Calculated properties

According to DD-PBE0, H interstitial in amorphous Ga-Zn-O (Ga:Zn = 1:1) (remark: a learned potential made the glass; the activation energy is too high, to judge by measurements) has a σ(E_m) for long-range migration from the deepest site, over samples, q = +1 of 0.12 eV.
According to HISS, interstitial H in amorphous In-Zn oxide (In:Zn = 5:1) (remark: a learned potential made the glass; the activation energy is too high, to judge by measurements; some of HISS's saddles weren't converged) has a σ(E_m) for long-range migration from the deepest site, over samples, q = +1 of 0.13 eV.